formula; symmetry; case; theory; calculated band gap [eV]
ordered In2As0.5P0.5Bi; I-4; biaxially strained by +0.75% in the (001) plane; GGA-PBEsol; 0.00
Nb4WCN4; P-6m2; -; r²SCAN; 0.00
Mg6SO3Se2; P1; 6 GPa; B3PW91; 4.46
Ca3PBr3; Pm-3m; -; DD-r2SCANH; 3.17